DFT results

Task: estimate the r2SCAN+U+rVV10 result for tetragonal TiCl2F in P42/mmc.
Answer: density 2.80 g/cm³ and energy above competing phases 31 meV/atom

Task: estimate the r²SCAN result for orthorhombic Li7N2Cl in Cmcm.
Answer: density 1.66 g/cm³ and cohesive energy 2.89 eV/atom

Q: What does r2SCAN+rVV10 give for monoclinic Cs2HgGeO4 in C2?
A: The density is 6.47 g/cm³ and the cohesive energy is 3.78 eV/atom.

Task: estimate the r2SCAN+rVV10 result for LiNb(AsO4)2 in C2/m.
Answer: density 4.21 g/cm³ and cohesive energy 5.02 eV/atom

Task: estimate the GGA-PBE result for tetragonal Ti2MnCo5B2 in P4/mbm.
Answer: density 7.30 g/cm³, energy above competing phases -17 meV/atom, cohesive energy 5.69 eV/atom and states at Fermi level 0.44 per eV per atom

Task: estimate the r2SCAN+U+rVV10 result for tetragonal TlMnHI2 in P4/mmm.
Answer: density 6.25 g/cm³

Q: What does r²SCAN give for Ti2PtCu in I4/mmm?
A: The density is 9.95 g/cm³, the energy above competing phases is 67 meV/atom, the cohesive energy is 5.27 eV/atom and the states at Fermi level is 0.86 per eV per atom.

Q: What does GGA-PBE give for trigonal Ba2ZnF6 in P-3m1?
A: The density is 5.54 g/cm³, the energy above competing phases is 37 meV/atom and the cohesive energy is 4.64 eV/atom.